At the LAK level, rhombohedral GeCSi6 (R3, no. 146) (biaxial ε_∥ = -1%, (0001) plane) shows a density of states N(E) averaged over approximately E_F ± 0.2 eV of 0.098 states/eV per atom. At the revPBE level, hexagonal WTaTe4 (P-6m2, no. 187) (biaxial ε_∥ = -3%, (0001) plane) shows a density of states N(E) averaged over approximately E_F ± 0.2 eV of 0.677 states/eV per atom. According to LDA, orthorhombic WNi (Pmm2, no. 25) (-1.5% (001) biaxial strain, out-of-plane dimension fixed) has a density of states N(E) averaged over approximately E_F ± 0.2 eV of 0.882 states/eV per atom. At the PBEsol level, hexagonal InTaScC (P63mc, no. 186) (+1.6% (0001) biaxial strain, out-of-plane dimension fixed) shows a density of states N(E) averaged over approximately E_F ± 0.2 eV of 0.278 states/eV per atom, a strain energy of 8.492 meV/atom and an average in-plane stress (tensile positive) of 5.387 GPa. According to PBEsol, alpha′-FeCo (external pressure of 3 GPa) has a density of states N(E) averaged over approximately E_F ± 0.2 eV of 0.734 states/eV per atom, a spin polarisation near the Fermi level of -61.76 % and a largest single-site spin moment (m_max) of 2.702 Bohr magnetons. When Fe0.5Co0.5 (B2, Pm-3m) at ambient pressure is measured, the ordered moment is 3 μB (for Fe, ordered alloy, approximate value, polarised neutron diffraction). According to PBE, Hf2CoNi2Si4 (Imm2) has a density of states N(E) averaged over approximately E_F ± 0.2 eV of 0.679 states/eV per atom. At the r²SCAN level, GaAlBi2 (Pmc21) (remark: doubtful) shows a density of states N(E) averaged over approximately E_F ± 0.2 eV of 0.022 states/eV per atom. According to SCAN, Li6CSe (P-6m2) (at 12 GPa) has a density of states N(E) averaged over approximately E_F ± 0.2 eV of 0.094 states/eV per atom. According to PBE, TaMoN (P4/nmm) has a density of states N(E) averaged over approximately E_F ± 0.2 eV of 0.258 states/eV per atom. At the LDA level, trigonal Ge2Ti2Te5 (P-3m1, no. 164) ([11-20] axis strained uniaxially by +2%) shows a density of states N(E) averaged over approximately E_F ± 0.2 eV of 0.765 states/eV per atom. At the PBE level, rhombohedral GaZn4HgOs2 (R-3m, no. 166) shows a density of states N(E) averaged over approximately E_F ± 0.2 eV of 0.417 states/eV per atom. According to PBE+D3(BJ), trigonal ordered AgGaS0.5Se1.5 (P3m1, no. 156) has a density of states N(E) averaged over approximately E_F ± 0.2 eV of 0.265 states/eV per atom. According to WC, monoclinic NbW2Ge2Si4 (C2/m, no. 12) has a density of states N(E) averaged over approximately E_F ± 0.2 eV of 0.287 states/eV per atom. According to WC, CsCl-type AuMg (biaxial ε_∥ = -1.5%, (111) plane) has a density of states N(E) averaged over approximately E_F ± 0.2 eV of 0.287 states/eV per atom and an average v_F of 13.36 10⁵ m/s. According to PBE, tetragonal SnCdO2 (P4/nmm, no. 129) has a density of states N(E) averaged over approximately E_F ± 0.2 eV of 0.197 states/eV per atom. At the r²SCAN level, Ag3In (P-3m1) (+1.2% biaxial strain in the (0001) plane) shows a density of states N(E) averaged over approximately E_F ± 0.2 eV of 0.263 states/eV per atom, an average v_F of 11.93 10⁵ m/s, a strain energy of 2.401 meV/atom and an average in-plane stress (tensile positive) of 1.588 GPa. At the rev-vdW-DF2 level, monoclinic ordered Hf0.4Zr0.2Ti0.4N (Cm, no. 8) (biaxial ε_∥ = +2.4%, (010) plane) shows a density of states N(E) averaged over approximately E_F ± 0.2 eV of 0.409 states/eV per atom. At the PBE level, tetragonal ordered Ba0.5Ca0.5CrO3 (P4/mmm, no. 123) (biaxial ε_∥ = -3%, (001) plane) (remark: not the ground state) shows a density of states N(E) averaged over approximately E_F ± 0.2 eV of 0.569 states/eV per atom and a spin polarisation near the Fermi level of 99.11 %. According to PBE+U, orthorhombic VCuSSe (Pmm2, no. 25) has a density of states N(E) averaged over approximately E_F ± 0.2 eV of 0.080 states/eV per atom, a spin polarisation near the Fermi level of 99.99 % and a largest single-site spin moment (m_max) of 1.975 Bohr magnetons. At the PBE level, a two-dimensional crystal of MoTaS2Se2 shows a density of states N(E) averaged over approximately E_F ± 0.2 eV of 0.497 states/eV per atom. According to PBEsol, orthorhombic ordered Sn0.1Ge0.9 (Imm2, no. 44) (remark: doubtful) has a density of states N(E) averaged over approximately E_F ± 0.2 eV of 0.030 states/eV per atom. According to PBE, In2GaSe3 (Immm) has a density of states N(E) averaged over approximately E_F ± 0.2 eV of 0.367 states/eV per atom. At the PBEsol level, rhombohedral PdRh (R-3m, no. 166) (biaxial ε_∥ = +2.25%, (0001) plane) shows a density of states N(E) averaged over approximately E_F ± 0.2 eV of 1.684 states/eV per atom, an average v_F of 3.275 10⁵ m/s and an average in-plane stress (tensile positive) of 9.234 GPa. At the PBE level, tetragonal Fe2KAs2 (I4/mmm, no. 139) ([110] axis strained uniaxially by -3%) shows a density of states N(E) averaged over approximately E_F ± 0.2 eV of 0.779 states/eV per atom, a spin polarisation near the Fermi level of -55.09 %, a largest single-site spin moment (m_max) of 1.019 Bohr magnetons, a strain energy of 4.938 meV/atom and an applied uniaxial stress (σ > 0 for tension) of -2.651 GPa. At the PBE level, tetragonal SnCuO2 (P4mm, no. 99) ([100] axis strained uniaxially by +3%) shows a density of states N(E) averaged over approximately E_F ± 0.2 eV of 0.461 states/eV per atom and an average v_F of 3.275 10⁵ m/s. According to PBE+rVV10L, rhombohedral TiWCGe (R3m, no. 160) has a density of states N(E) averaged over approximately E_F ± 0.2 eV of 0.631 states/eV per atom and an average v_F of 4.294 10⁵ m/s. According to PBE, SrCaMn2O6 (P4/mmm) (remark: not the ground state; doubtful) has a density of states N(E) averaged over approximately E_F ± 0.2 eV of 0.147 states/eV per atom and a spin polarisation near the Fermi level of 82.10 %. According to PBE, Ca2Y2CBi2 (P-6m2) (remark: doubtful) has a density of states N(E) averaged over approximately E_F ± 0.2 eV of 0.131 states/eV per atom. At the PBE level, monoclinic AgAuSb3 (C2, no. 5) shows a density of states N(E) averaged over approximately E_F ± 0.2 eV of 0.451 states/eV per atom. At the rev-vdW-DF2 level, hexagonal MoReSe4 (P-6m2, no. 187) shows a density of states N(E) averaged over approximately E_F ± 0.2 eV of 0.595 states/eV per atom, a spin polarisation near the Fermi level of 9.55 % and a largest single-site spin moment (m_max) of 0.286 Bohr magnetons. At the RPBE level, TaMoS4 (P-6m2) (+1.2% biaxial strain in the (0001) plane) shows a density of states N(E) averaged over approximately E_F ± 0.2 eV of 0.387 states/eV per atom. At the r²SCAN level, orthorhombic WVSi4 (Cmmm, no. 65) ([100] axis strained uniaxially by +0.5%) shows a density of states N(E) averaged over approximately E_F ± 0.2 eV of 0.306 states/eV per atom, a strain energy of 0.433 meV/atom and an applied uniaxial stress (σ > 0 for tension) of 2.183 GPa.